PBEsol gives a cluster of 2 Ta atoms on the clean β-Si$_3$N$_4$(0001) surface (lowest form found, unreacted with the surface) (remark: the same calculation in r2SCAN+rVV10 missed its lab check; the intact adatom is only metastable; the surface is metastable, as it has a lower form; the flat form isn't level) an energy gain per atom on clustering of isolated adatoms (positive if clustering is favourable) of -0.73 eV and an adatom detachment energy (one atom, final state an isolated adatom) of -1.45 eV.
DD-PBE0 on HSE06 geometries gives aluminum incorporated on the zirconium sublattice complexed with carbon incorporated on the oxygen sublattice ($\mathrm{Al_{Zr}}$–$\mathrm{C_{O}}$) in monoclinic zirconia (charge 0, spin 1/2, on the O site with 3 Zr at a mean 2.09 Å, about C1 symmetry, nucleus: Al with 3 O at 1.78 to 1.89 Å and 1 C at 1.95 Å, part of the defect, 1.95 Å from the atom with the most spin) (remark: this charge is never the stable one) a ²⁷Al quadrupolar coupling constant of -14.5 MHz and a Voronoi spin population of the atom of 0.006 electrons.
r²SCAN+rVV10 gives α-In$_2$Se$_3$-type monolayer AlGaSe$_3$ (Se-Al-Se-Ga-Se, bottom to top) (the polar form is the one with its fourfold metal below, uniform polarization reversal at fixed lattice, starting with the fourfold metal below and sixfold above, s is the path length over all atoms) (remark: not checked against measurements) a middle-anion height above the mean metal plane at s = 4.47 Å of -0.39 Å.
r²SCAN gives a Ga atom (with a share of the trapped electrons; neighbours O at 1.88, 1.93, 2.01 and 2.31 Å; nearest metal Ga at 2.45 Å; 2.81 Å from the defect) at an O vacancy holding one H (charge -1; as H on metal; the missing O was bonded to 2 In and 2 Ga; nearest metals Ga at 2.3 Å, In at 2.3 Å, Ga at 2.5 Å, In at 2.7 Å and Ga at 2.8 Å) in amorphous In-Ga oxide (In:Ga = 1:1) (remark: such values missed their lab check; a learned potential made the glass; it may ionize in a larger cell; metals trap two of the electrons, and in HSE06 such forms are almost never as stable as charge +1; the sign means little, as η is near 1) a ⁷¹Ga NMR quadrupolar coupling parameter C_Q of -21.9 MHz and an asymmetry parameter η of the electric field gradient tensor of 0.93.
HSE06 gives O on N's site with added H near the interface of pseudomorphic Al0.25Ga0.75N on GaN(0001) (3.4 Å into the Al0.25Ga0.75N from interface 1, the Ga face, (0001), of GaN against Al0.25Ga0.75N) (remark: one site in one model; its depth differs with its charge; this method missed its lab check) a thermodynamic charge transition level ε(+2/0) referenced to the GaN valence band maximum of 2.43 eV.
HISS predicts that an As dangling bond backed by one each of As, Ga and In, with a NH$_2$ group added, near the interface of Al$_2$O$_3$ on As-terminated In$_{0.5}$Ga$_{0.5}$As(001) (0.9 Å into the In0.5Ga0.5As from interface 1, the upper As-terminated (001) face of In0.5Ga0.5As against Al2O3) (remark: one site in one model; the site was built around H, so may be tight; a lower structure may be missing; the passivant also bonds to other atoms; its depth differs with its charge; not checked against measurements) has a reaction energy for passivation exchanging atoms with gas-phase N$_2$ and H$_2$, Fermi level at mid-gap of In$_{0.5}$Ga$_{0.5}$As, exothermic negative of -1.40 eV and a ΔE$_{pass}$ for NH$_3$ → 1/2 H$_2$ passivation (exothermic < 0), E$_F$ at midgap of In$_{0.5}$Ga$_{0.5}$As of -0.18 eV.
HSE06 ΔSCF on r²SCAN geometries gives an O atom (of a hydroxyl; neighbours Zn at 1.97 Å (which has 4 O), In at 2.14 Å (6 O); H at 1.004 Å; 1.0 Å from the defect) at interstitial H (charge -1; as a hydroxyl; nearest metals Zn at 2.3 Å, In at 2.5 Å, Zn at 2.6 Å, In at 2.8 Å and In at 2.8 Å) in amorphous In-Ga-Zn-O (In:Ga:Zn = 2:1:3) (remark: a learned potential made the glass; it may ionize in a larger cell; metals trap two of the electrons, and in HSE06 such forms are almost never as stable as charge +1; without the cell's charged background, about 0.2 eV higher per unit of positive charge) a XPS chemical shift ΔE$_b$ of the O 1s level relative to its mean in the defect-free film of 0.58 eV.
optB88-vdW//rev-vdW-DF2 predicts that dissociation of adsorbed Al(CH$_3$CH(CH$_2$)CH$_3$)2(Cp) into Al(CH$_3$CH(CH$_2$)CH$_3$)(Cp) and CH$_3$CH(CH$_2$)CH$_3$, both adsorbed, on Al-terminated NiAl(100) (remark: the same calculation in rev-vdW-DF2 missed its lab check) has a saddle-point energy with respect to the gaseous reactant of -2.26 eV.
CCSD(T)//ωB97X-D3(BJ) predicts that the gas-phase dissociation Y(OH)(OEt)2 → Y(OH)(OEt) + OEt (remark: not checked against measurements; a structure keeps a stray imaginary mode) has a bond strength (BDE, 0 K) of 4.83 eV.
r²SCAN predicts that hafnium incorporated on the boron sublattice complexed with a vacancy on the boron sublattice ($\mathrm{Hf_{B}}$–$\mathrm{V_{B}}$) in boron nitride (F$\bar{4}$3m, No. 216) (in the lowest form on its migration path) (remark: not checked against measurements) has a lowest principal value of the defect elastic dipole, q = -2, Fermi energy at the valence-band maximum (expansion positive) of 15.9 eV, a second-largest principal value of the elastic dipole tensor P$_{ij}$ at q = -2 with the Fermi level at the valence band edge (positive sign for expansion) of 46.6 eV and a maximum eigenvalue of the elastic dipole tensor P$_{ij}$ for q = -2 and E$_F$ = E$_{VBM}$ (positive = expansive) of 58.5 eV.
r²SCAN on HSE06 geometries gives aluminum incorporated on the hafnium sublattice complexed with scandium incorporated on the hafnium sublattice ($\mathrm{Al_{Hf}}$–$\mathrm{Sc_{Hf}}$) in ferroelectric orthorhombic hafnium oxide (charge -1, spin 1/2, about C1 symmetry, nucleus: Sc with 7 O at 2.04 to 2.57 Å, part of the defect, 2.57 Å from the atom with the most spin) (remark: this charge is never the stable one; the electron may be partly the host's own) a Voronoi spin population of the atom of -0.003 electrons.
r²SCAN on r²SCAN+rVV10 geometries predicts that intact adsorbed SiH3(NMe2) on α-cristobalite SiO2(101) with 4.9 single silanols per nm² (coverage 0.61 per nm²) has a ΔVL on adsorption with respect to the adsorbate-free substrate of -0.42 eV.
transition-state theory on HSE06-D3(BJ)//r²SCAN+rVV10 predicts that the reaction GaCH3* → Ga* + CH3* (decomposition of an adsorbed fragment; the group's CH3 moves to a surface Ge atom that is two bonds from its site) bridging the two atoms of one dimer (Si and Si) on otherwise clean Si0.5Ge0.5(001)-2×1, strained to the lattice of Si (−2.0%) (2.36 nm² cell) (remark: r2SCAN+rVV10 missed its lab check on barriers; one random arrangement of the alloy; the surface rearranged as it relaxed) has a log10 k (s⁻¹) for barrier crossing from the initial state of the path, 400 °C of 4.7, a log10 k (s⁻¹) for barrier crossing from the initial state of the path, 600 °C of 6.5, a log10 k (s⁻¹) for barrier crossing from the initial state of the path, 800 °C of 7.6 and a log10 k (s⁻¹) for barrier crossing from the initial state of the path, 1000 °C of 8.4.
r²SCAN+rVV10//rev-vdW-DF2 gives CCCHCHCO(a) → CHCHCC(a) + CO(a) on the iridium (100) surface (remark: the same calculation in rev-vdW-DF2 missed its lab check) an activation energy from the adsorbed reactant of 0.30 eV.
ωB97M-V/SMD//B3LYP-D4 gives the third transition state in the aqueous cleavage of the In-O bond of In(OH)2(H2O)-OIn(OH)2(H2O) (a cluster model of In2O3) by acetic acid (3 further explicit waters, etchant at 1 mol/L, a path on which the metal first binds the new group; at this point: In-O breaks) a bond order (Wiberg) of the In–O linkage to the departing fragment of 0.09, an IAO charge on the central In atom of 1.53 e and an IAO charge on the leaving O of -0.91 e.
HSE06 gives a tungsten interstitial ($\mathrm{W_{i}}$) in gallium arsenide (charge +2, spin 1, about C3v symmetry, nucleus: Ga with 4 As at 2.38 to 2.53 Å and 1 W at 2.69 Å, 2.69 Å from the atom with the most spin, mean of 3 alike) a Voronoi spin population of the atom of 0.023 electrons, a s-projected spin magnetization within the atom's PAW sphere of -0.008 electrons, a p-projected spin magnetization within the atom's PAW sphere of -0.012 electrons and a d-projected spin magnetization within the atom's PAW sphere of 0.027 electrons.
LDA predicts that a bilayer of H-WSeTe (Se-W-Te from the bottom) sliding from AbA BcB to AbA CaC stacking (sites lettered from the bottom, anions in capitals) (remark: not checked against measurements) has an in-plane lattice parameter a constrained to the monolayer value of 3.363 Å, a change in the electrostatic potential discontinuity, top-side minus bottom-side vacuum of 133.2 mV, a switchable vertical polarization in 2D (half the absolute difference in areal dipole density between the two states) of 0.590 pC/m, a sliding energy barrier from AbA BcB stacking of 26.59 meV per unit cell, a sliding barrier per area (out of AbA BcB stacking) of 2.715 meV/Å² and a barrier to in-plane interlayer translation out of AbA CaC stacking of 15.95 meV per unit cell.
r²SCAN gives Li migration by the vacancy mechanism in TaN (P-6m2) (on Ta's site, paired with a vacancy of Ta) (remark: a structure wasn't relaxed in its final electronic state) a net Bader charge of the Li atom in the transition state of 0.88 e, a m_Li at the TS of 0.02 μ_B, a transition-state relaxation volume of -4.0 Å³, a d$_{min}$(Li-N) at the TS of 2.26 Å and a d$_{min}$(Li-Ta) at the TS of 2.83 Å.
PBEsol gives the band of the rock of CH3 bonded to N (the 2nd highest in wavenumber of 4 such; one mode per cell) at the reacting site after the step SiMe3(NMe2) → SiMe3* + NMe2* on adsorbate-free Al(111) (1.1 nm² cell) (remark: such values missed their lab check in r2SCAN+rVV10; the product may have lower forms) a ν̃_harm of 1086 cm-1.
harmonic transition-state theory on RPBE//rev-vdW-DF2 predicts that the reaction Ru(PhEt)(chd)* → Ru(PhEt)* + chd* on Ru(10-15) precovered with 5.9 CO per nm² (1.69 nm² cell, PhEt: ethylbenzene, chd: 1,3-cyclohexadiene) (remark: the barrier may be far too high, as the path may not begin at the reactant's lowest pose; the barrier may be far too high, as the top wasn't joined to the reactant; no saddle, as the path falls straight to the products; may be too fast, as any rise to the separated fragments isn't counted) has a log10 of the unblocked reaction probability per gas-surface encounter at 300 °C (no blocking by the layer) of -14.3.
DD-PBE0 on HSE06 geometries predicts that indium at a substitutional site complexed with platinum at a substitutional site ($\mathrm{In_{Si}}$–$\mathrm{Pt_{Si}}$) in silicon (charge 0, spin 1/2, about Cs symmetry, nucleus: Si with 4 Si at 2.36 Å, 7.85 Å from the atom with the most spin, mean of 2 alike) (remark: the isotropic part lacks core polarization) has an isotropic HFCC of ²⁹Si of -10.7 MHz and an axial component b of the ²⁹Si hyperfine tensor (A∥ = a + 2b) of -2.27 MHz.
HSE06 predicts that manganese incorporated on the hafnium sublattice ($\mathrm{Mn_{Hf}}$) in ordered Hf$_{0.5}$Zr$_{0.5}$O$_2$ (Pc, No. 7) (polar orthorhombic phase, Hf and Zr in alternate (001) planes, charge -1, spin 2, about C1 symmetry, nucleus: Zr with 7 O at 2.04 to 2.25 Å, 3.37 Å from the atom with the most spin) (remark: hardly checked against measurements for such a metal; the isotropic part is numerically unsure by about 3 MHz; the isotropic part lacks core polarization) has a smallest-magnitude principal value of the ⁹¹Zr hyperfine tensor of -1.32 MHz, an A(⁹¹Zr) principal value (middle in magnitude) of -1.49 MHz and a largest-magnitude principal value of the ⁹¹Zr hyperfine tensor of -2.25 MHz.
r²SCAN molecular dynamics predicts that the recoil ejection of Mg from the surface of bare MgO(100) modified by 2:1 F-for-O replacement (5.7/nm²) (kick along the outward normal to the Mg atom, which has 1 Mg-O and 4 Mg-F bonds to the surface and lies 0.16 Å below the highest atom, 1.41 nm² cell at 0 K, one trajectory after a recoil of 13.44 eV) has an outward z-displacement of Mg at time 5.29 fs of 0.54 Å, an outward z-displacement of Mg at time 10.91 fs of 1.07 Å, an outward z-displacement of Mg at time 16.14 fs of 1.52 Å, an outward z-displacement of Mg at time 23.41 fs of 2.05 Å, an outward z-displacement of Mg at time 32.16 fs of 2.58 Å and an outward z-displacement of Mg at time 40.87 fs of 3.02 Å.
r²SCAN on HSE06 geometries gives phosphorus incorporated on the silicon sublattice complexed with a hydrogen interstitial ($\mathrm{P_{Si}}$–$\mathrm{H_{i}}$) in zircon (ZrSiO$_4$) (charge -1, spin 1/2, about C1 symmetry, nucleus: O with 1 Si at 1.61 Å and 2 Zr at 2.20 to 2.22 Å, 2.22 Å from the atom with the most spin) (remark: this charge is never the stable one; in a test radical the isotropic part was over 25% off the all-electron value) an isotropic ¹⁷O HFCC of 2.00 MHz and a ¹⁷O anisotropic HFCC A$_{aniso}$ (A∥ = A$_{iso}$ + 2A_aniso) of -0.86 MHz.
ωB97M-V/SMD//B3LYP-D4 gives the aqueous cleavage of the Sb-O bond of Sb(OH)2-OSb(OH)2 (a cluster model of the native oxide of a III-V compound of Sb) by H3PO4 (3 further explicit waters, etchant at 1 mol/L, associative path) (remark: this method missed its lab check) an electronic energy of the reactant complex relative to the isolated reactants of -67.6 kJ mol⁻¹.
rev-vdW-DF2 predicts that H$_2$O(a) → OH(a) + H(a) on the Rh(111) surface with a preadsorbed fluorine density of 11.9 atoms/nm² (1.01 nm² cell) (remark: this method missed its lab check on clean surfaces' barriers) has an activation energy from the adsorbed reactant of 2.52 eV, a reverse activation barrier from the separately adsorbed products of 0.56 eV, a saddle-point energy with respect to the gaseous reactant of 1.02 eV and a transition-state energy relative to that on the clean surface, both referenced to the gas phase of 0.60 eV.
PBEsol gives an isolated Al adatom on Mo(110) under 3% biaxial tensile strain (remark: the same calculation in r2SCAN+rVV10 missed its lab check on metal adatoms) an adatom adsorption energy, E$_{ads}$ = E(slab+atom) − E(slab) − E(atom) of -4.306 eV.
transition-state theory with Eckart tunneling on CCSD(T)//ωB97X-D3(BJ) predicts that the metathesis reaction NbF$_5$ + GeH$_4$ → NbHF$_4$ + GeH$_3$F in the gas phase (remark: not checked against measurements; its basis overbinds saddles with such heavy atoms, so the barrier is probably too low) has a log10 k$_{HPL}$ at 100 °C (k in cm³/molecule/s) of -27.5, a log10 k$_{HPL}$ at 200 °C (k in cm³/molecule/s) of -24.4, a log10 k$_{HPL}$ at 300 °C (k in cm³/molecule/s) of -22.3 and a log10 k$_{HPL}$ at 400 °C (k in cm³/molecule/s) of -20.9.
r²SCAN molecular dynamics gives the Si primary knock-on atom (PKA) in disilicon dinitride oxide (sinoite structure, axes c < b < a, bonded to 3 N and 1 O, 200-atom cell at 0 K, kicked along [-0.32 1 -0.84], 36° from pointing at a bonded neighbour, on a line that passes 1.0 Å from the O atom 3.6 Å ahead) (remark: not checked against measurements) an E$_{stored}$ (relaxed defects, E$_{PKA}$ = 61.6 eV) of 6.62 eV, an E$_{stored}$ (relaxed defects, E$_{PKA}$ = 97.2 eV) of 9.87 eV and an E$_{stored}$ (relaxed defects, E$_{PKA}$ = 106 eV) of 6.62 eV.
r²SCAN + T-matrix and Boltzmann transport gives tungsten incorporated on the aluminum sublattice ($\mathrm{W_{Al}}$) in aluminum nitride (charge +2, 1 unpaired electron, no free-carrier scattering, 1e20 defects/cm³) (remark: this method missed its lab check on dopants that give free carriers; the defect's scattering is probably a little low; leaves out scattering by the defect's spin or reorientation; the force constants are rough) an avg. phonon-defect relaxation rate 1/τ$_{def}$ (f = 2 THz) of 27 ns⁻¹, an avg. phonon-defect relaxation rate 1/τ$_{def}$ (f = 3 THz) of 320 ns⁻¹, an avg. phonon-defect relaxation rate 1/τ$_{def}$ (f = 4 THz) of 250 ns⁻¹, an avg. phonon-defect relaxation rate 1/τ$_{def}$ (f = 6 THz) of 120 ns⁻¹, an avg. phonon-defect relaxation rate 1/τ$_{def}$ (f = 8 THz) of 110 ns⁻¹ and an avg. phonon-defect relaxation rate 1/τ$_{def}$ (f = 12 THz) of 150 ns⁻¹.
r²SCAN+rVV10//rev-vdW-DF2 predicts that the reaction CF2C(O)CC(CF3)O* → CF3C(O)CC(CF)O* + F* on Al/Cu-terminated θ-CuAl2(101) (remark: not checked against measurements) has a ΔE$_{rxn}$ (species adsorbed separately) of -1.42 eV.
r²SCAN predicts that an O atom (bonded to 2 In and 1 Ga at 1.86 to 2.28 Å) in amorphous indium-gallium oxide (2:1 In:Ga) (defect-free, quenched sample 5) (remark: such values missed their lab check; a learned potential made the glass) has a C_Q (e²qQ/h) of ¹⁷O of 4.62 MHz and an asymmetry parameter η of the electric field gradient tensor of 0.19.